According to HSE06 at r2SCAN's lattice, Al on Si's site next to interstitial Cu in α-quartz SiO2 [P3221] (charge +1, C1 symmetry, local vibrational mode: the 2nd highest of 2, mostly of atoms other than the defect's Al, in a phonon gap) (remark: its lab check passed, but had no case like this; may lie within the host's longitudinal optical band) has a mode frequency (harmonic) of 915 cm-1. According to PBEsol at r2SCAN's lattice, the S–Mg complex (S_O–Mg_Hf) in monoclinic HfO₂ (charge +2, at a 3-fold site of O, C1 symmetry, local vibrational mode: the 2nd highest of 2, mainly a stretch of O-S) (remark: its lab check passed, but had no case like this; may lie within the host's longitudinal optical band) has a mode frequency (harmonic) of 816 cm-1.